First-principles data

crystal  symmetry  case  functional  relative change in volume ΔV/V0 [%]
Fe2B  I4/mcm  at 4.5 GPa  PBEsol  -1.798
AlMo₂Ti₃  P4/mmm, #123  at p = 12 GPa  r2SCAN  -6.664
Cu₁₂NbTi₂  I4/m, #87  at p = 10 GPa  r2SCAN  -5.259
1T-Nb₂CS₂  -  at p = 1 GPa  r2SCAN+D3(BJ)  -1.408
carbon diselenide (CSe₂)  P4₂/mnm, #136  at p = 2 GPa  HSE06+D3  -25.93
BI3  P63/m  at 2 GPa  HSE06+D3  -22.43
CoFe₃Nb₂  P6₃/mmc, #194  at p = 12 GPa  PBEsol  -4.342
GaIn₅Te₈  I4̄, #82  at p = 0.5 GPa  r2SCAN  -1.641